Computed values

TaSnPtS6 (space group Cm) was studied in rVV10, where its atomic volume equals 21.7 Å³ per atom. ScCdPd4 (space group F-43m) was studied in DFT (PBEsol), where its atomic volume equals 16.6 Å³ per atom. Within DFT (PBEsol), Ba4SSe3 (space group P4/mmm) is found to have an atomic volume of 34.3 Å³ per atom. Within r²SCAN+D3(BJ), SnPtS2Te2 (space group P2/m) (-1.2% uniaxial strain along [100]) is found to have an atomic volume of 25.6 Å³ per atom. Within r2SCAN meta-GGA, Sc4GaN5 (space group Immm) is found to have an atomic volume of 11.1 Å³ per atom. PtGeS (space group P213) was studied in r²SCAN+SOC, where its atomic volume equals 17.1 Å³ per atom. YSc5N6 (space group P-3m1) was studied in r²SCAN+SOC, where its atomic volume equals 11.9 Å³ per atom. Pd2PtAl (space group P4/mmm) was studied in PET-OMat-S (machine-learned potential), where its atomic volume equals 14.9 Å³ per atom. ScPb (space group Cmcm) was studied in HSE06 hybrid DFT, where its atomic volume equals 25.1 Å³ per atom. WRuNi2 (space group I4/mmm) was studied in r2SCAN meta-GGA, where its atomic volume equals 12.5 Å³ per atom. MnAl2Pd9 (space group P-3m1) was studied in DFT (PBEsol), where its atomic volume equals 14.3 Å³ per atom. Mg3ZnO4 (space group C2/m) (-1.6% biaxial strain in the (010) plane) was studied in DFT (PBEsol), where its atomic volume equals 9.2 Å³ per atom.